Calculations on Bi3LaO4S2 in No. 6 with r2SCAN meta-GGA yield a calculated band-gap energy of 1.68 eV. With DD-r2SCANH with spin-orbit coupling, we obtain for CsAgF6 in R-3 a calculated band-gap energy of 5.71 eV. Calculations on As8BeIn2Si4 in No. 82 with HSE06 hybrid DFT yield a calculated band-gap energy of 1.46 eV. With r2SCAN+rVV10, we obtain for H4O4PbSn in No. 5 a calculated band-gap energy of 3.27 eV. Calculations on GaGe3HfSc in No. 38 with r2SCAN meta-GGA yield a calculated band-gap energy of 0.00 eV. With HSE06 hybrid DFT, we obtain for BiCs3F6 in No. 225 a calculated band-gap energy of 5.76 eV. With r2SCAN+rVV10, we obtain for CaTl3F in P4/nmm a calculated band-gap energy of 0.00 eV. With GW (G₀W₀@r2SCAN), we obtain for HgRb2Te2 in No. 12 a calculated band-gap energy of 3.29 eV.